Calculated properties

Co6 Si5 Ti1 [P2/m], neutral silicon-site vacancy (12-fold site), 48-atom cell by GGA-PBEsol => density of states within about 0.4 eV of the Fermi level 0.648 states/eV per atom, spin polarisation near the Fermi level 0.31 %, largest spin moment on one atom 0.429 μB
ScAl2B6 [P6/mmm], neutral Al-on-B antisite, 54-atom cell by r²SCAN => density of states within about 0.4 eV of the Fermi level 0.155 states/eV per atom
Al3 Ga2 Mg3 Pd1(10$\bar{1}$0) slab [P$\bar{6}$2m], 17.8 Å film by HSE => calculated band gap 0.00 eV
CsInBr3 [P-1], S substituting for Br (site 1 of 3), 1 in 18 by B1WC => calculated gap between filled and empty levels 1.412 eV, net spin moment of the cell 1 μB, largest spin moment on one atom 0.320 μB
Nb1 Ti1 [I4/mmm] by HISS => density of states within about 0.2 eV of the Fermi level 1.330 states/eV per atom
Cu2 Se3 Si1(010) slab [Cc], 11.6 Å film by HSE => ionization energy 5.86 eV
Mo4 Se3 Te5 [Cm] by r2SCAN+rVV10 => volume 23.9 Å³/atom
Se2 Te2 Ti1 Zr1, neutral titanium on the tellurium site in a sheet, 36-atom cell, from the pure elements by r²SCAN => defect formation energy 2.34 eV
Mo1 N2 Nb1 [Pmma], neutral molybdenum-site vacancy, 32-atom cell, from the pure elements by HSE (remark: doubtful: it includes the strain energy of another functional's geometry) => defect formation energy 1.66 eV
Al5 Co1 Cu1 Ni3 [P4mm] by r²SCAN => density of states within about 0.4 eV of the Fermi level 0.350 states/eV per atom, spin polarisation near the Fermi level 2.09 %, largest spin moment on one atom 0.800 μB
BaGa3Si [I4mm], neutral Ga-on-Si antisite, 45-atom cell by SOGGA => density of states within about 0.4 eV of the Fermi level 0.277 states/eV per atom
Al2 Hf1 Sc4(10$\bar{1}$1) slab [R$\bar{3}$m], 8.2 Å film by HISS => work function 2.79 eV